* amorphous Ga-Zn oxide (Ga:Zn = 2:1), Ga atom (bonded to 4 O; 3.06 Å from the defect) at an O vacancy (charge 0; the missing O was bonded to 2 Ga and 1 Zn; nearest metals Ga at 1.4 Å, Ga at 1.7 Å, Zn at 2.3 Å, Ga at 3.1 Å and Ga at 3.1 Å): r2SCAN (remark: not checked against measurements; a learned potential made the glass; with the core hole its sign may differ) initial-state gallium 1s core-electron binding energy minus its mean value in the film without defects 0.20 eV, initial-state ΔBE(Ga 1s) vs. the same atom without the defect 0.12 eV